Simulation summary

With transition-state theory on r2SCAN+rVV10, we obtain for the reaction Mo(CO)6 → Mo(CO)5* + CO* at a full inhibitor layer of 1-hexyne (bound by BuCCH → C6H9* + ½ H2; 5.6 per nm²), less one molecule per cell, on clean (100) surface of TiN (1.78 nm² surface unit cell, gas-phase pressure of 10 Pa) (remark: not checked against measurements; from a constrained structure, not a true saddle; with estimated vibrations) an activation energy for reaction out of the adsorbed state from the Arrhenius equation at 250 °C of 1.36 eV, a base-10 logarithm of the Arrhenius A factor for reaction from the adsorbed precursor state in s⁻¹ at 250 °C of 10.6, a common logarithm of the forward reaction rate coefficient (per second, from the adsorbed state) at 250 °C of -2.5, a log10 of the back-reaction rate constant in s⁻¹ at 250 °C of 6.8 and a log10 of the one-way (forward) rate per site in s⁻¹ at 250 °C, with no reverse reaction of -9.8.
Calculations on the reaction O-H* + Co(iPr-amd)2 → O-Co(iPr-amd)* + HiPr-amd (Co(iPr-amd)2 = bis(N,N'-diisopropylacetamidinato)cobalt) at a full inhibitor layer of (dimethylamino)trimethylsilane (bound by SiMe3(NMe2) + H* → SiC3H9* + C2H7N; 2.8 per nm²) on amorphous SiO2 with 4.1 OH per nm² (1.45 nm² cell, gas at 10 Pa) with transition-state theory on rev-vdW-DF2//r2SCAN+rVV10 (remark: not checked against measurements; a higher saddle may lie on the way; from a constrained structure, not a true saddle; one patch of a glass that a learned potential made; the slab has a lower form; the true top may be higher; with estimated vibrations) yield a common logarithm of the net per-site reaction rate in s⁻¹ at 150 °C, competition from other reactions ignored of -33.2, a common logarithm of the net per-site reaction rate in s⁻¹ at 250 °C, competition from other reactions ignored of -28.2 and a common logarithm of the net per-site reaction rate in s⁻¹ at 350 °C, competition from other reactions ignored of -24.7.
Calculations on tetrakis(dimethylamido)hafnium adsorbed on a full inhibitor layer of CF3C2H4SH (bound by CF3C2H4SH → C3H4SF3* + ½ H2; 5.7 per nm²) on clean (0001) surface of ruthenium (1.57 nm² of surface per supercell) with r2SCAN+rVV10 yield a shortest hydrogen–fluorine distance, from the molecule to an inhibitor of 2.51 angstrom, a vertical distance of the precursor's Hf above the undisturbed layer's highest heavy atom of 3.8 angstrom and a net molecular charge in the adsorbed state (Bader partitioning) of 0.19 e.
Calculations on H2 adsorbed on amorphous HfO2 with 6.7 OH per nm², carrying the product of Ru(tmm)(CO)3 → Ru(tmm)(CO)2* + CO (1.19 nm² of surface per supercell) with transition-state theory on r2SCAN+rVV10 (remark: not checked against measurements; one patch of a glass that a learned potential made) yield an activation energy for molecular desorption from the Arrhenius equation at 250 °C of 0.04 eV, a log10 of the prefactor of molecular desorption in s⁻¹ at 250 °C of 13.0, a 150 °C rate constant for desorption as the intact molecule, as log10(k/s⁻¹) of 12.5, a 250 °C rate constant for desorption as the intact molecule, as log10(k/s⁻¹) of 12.6, a 350 °C rate constant for desorption as the intact molecule, as log10(k/s⁻¹) of 12.7 and a 450 °C rate constant for desorption as the intact molecule, as log10(k/s⁻¹) of 12.7.
With r2SCAN+rVV10, we obtain for the reaction LaCp3 → C15H14La* + H* (by C-H scission; LaCp3 = tris(cyclopentadienyl)lanthanum) at a full inhibitor layer of (dimethylamino)trimethylsilane (bound by SiMe3(NMe2) → SiC5H14N* + ½ H2; 2.0 per nm²), less one molecule per cell, on clean (110) surface of tungsten (1.48 nm² of surface per supercell) (remark: an unconfirmed saddle) a TS bond length of the reacting C–H pair of 1.13 angstrom, a TS bond length of the reacting H–W pair of 2.06 angstrom and a TS bond length of the reacting C–W pair of 2.75 angstrom.
Calculations on the reaction SiH2(NEt2)2 → C8H21N2Si* + H* (by C-H scission; SiH2(NEt2)2 = bis(diethylamino)silane) at a full inhibitor layer of butanethiol (bound by BuSH → C4H9S* + ½ H2; 6.1 per nm²), less one molecule per cell, on clean (111) surface of copper (1.48 nm² of surface per supercell) with optB88-vdW//r2SCAN+rVV10 (remark: not checked against measurements; an unconfirmed saddle) yield a ΔETS (vs. separated reactants) of 1.66 eV, an activation energy from the adsorbed state of 2.61 eV and an inhibitor-induced shift in transition-state energy (inhibited minus uninhibited surface, each at its best site) of 1.82 eV.